## hydroxylated m-ZrO<sub>2</sub>(-111) slab with 4.5 bridge-bonded OH per nm² of surface, surface O atom (bonded to 3 Zr, and to Zr of the adsorbate; 1.0 Å below the adsorbate-free surface's top heavy atom) beside the adsorbed product of the step O-Zr(NMe2)3* + H2O → O-Zr(NMe2)2(OH)* + HNMe2 (earlier: Zr(NMe2)4 binds at O-H and loses NMe2 as HNMe2), surface coverage 0.75 nm⁻²
r2SCAN+rVV10 results
remark: the product may have lower forms
smallest bonded O–Zr distance: 2.20 Å
maximum bond distance r<sub>max</sub>(O–Zr): 2.32 Å
O(surface)-Zr(adsorbate) bond distance: 2.20 Å